crystal	symmetry	system	theory	result
KTl₂UCl₈	P2/m	-	r2SCAN+rVV10	average Bader charge of K 0.88 e; average Bader charge of Tl 0.75 e; average Bader charge of U 2.49 e; average Bader charge of Cl -0.61 e
C12H14N2O4SZn	P-1	-	r2SCAN+rVV10 shifted to the HSE06 gap	zero-frequency electronic refractive index 1.77; high-frequency dielectric constant 3.14; refractive index at a wavelength of 589 nm 1.82; long-wavelength birefringence 0.354; birefringence Δn at 589 nm 0.412; νd 21
Sr₂Ag₃GaGe₄	P-4m2	-	r2SCAN	L* value 77; CIE a* -3; b* value 1; C* 3
W₃MoTe₄Se₄	P-6m2	-	r2SCAN + spin-orbit coupling	valence-band spin splitting 430 meV; spin splitting ΔCB 18 meV
Ti₃Ta₂Nb₇	Immm	-	r2SCAN	450 nm reflectance 50 %; 550 nm reflectance 49 %; 633 nm reflectance 57 %; 650 nm reflectance 60 %
Cu2AgAu2Zn2	C2/m	-	r2SCAN	C44 62.6 GPa; C55 36.5 GPa; C66 48.3 GPa; C15 -8.5 GPa; C25 -1.0 GPa; C35 10.7 GPa
Sr2Pt2Sb	Immm	-	r2SCAN+rVV10	imaginary part of the dielectric constant due to interband transitions at 3 eV 9.2; imaginary part of the dielectric constant due to interband transitions at 5 eV 7.1
Heusler Co2TiSn	Fm-3m	-	r2SCAN	average Bader charge of Co -0.64 e; average Bader charge of Ti 1.35 e; average Bader charge of Sn -0.07 e
KSc(C2O4)2·2H2O	P6222	-	r2SCAN+rVV10	C11 60.4 GPa; C12 33.0 GPa; C13 42.9 GPa; C33 63.5 GPa; C44 13.6 GPa
Ba₂SrOs₃O₁₂	R-3m	Mössbauer hyperfine parameters of 189Os	r2SCAN	osmium isomer shift δIS (rel. to Ir-189 source) -0.98 mm/s
Sc₄HfNi₅	P4/mmm	-	r2SCAN	450 nm reflectance 37 %; 550 nm reflectance 34 %; 633 nm reflectance 35 %; 650 nm reflectance 37 %
CsCePdCl₆	C2	-	r2SCAN+U	occupied Pd 4d band center relative to the valence band maximum -2.55 eV; 3p-projected electron count per Cl site in the occupied bands 5.4; occupied Cl 3p band center relative to the valence band maximum -3.04 eV